We ran r²SCAN+rVV10 on the reaction CCl4(g) → CCl3* + Cl* (dissociative adsorption; CCl3 goes to the As atom and Cl to the Ga atom) at two bonded surface atoms (bare Ga and bare As) on clean GaAs(111)A-2×2 (1.66 nm² cell) and found that its bond distance of the new C-As bond in the product state is 2.13 Å and its bond distance of the new Cl-Ga bond in the product state is 2.21 Å.